Ba$_2$FO$_3$Y [P4/nmm, tetragonal] / HSE / a 4.367 Å / c lattice constant 13.63 Å / theoretical density 5.501 g/cm³ / average distance from each atom to its closest neighbor 2.347 Å / shortest interatomic distance d$_{min}$ 2.170 Å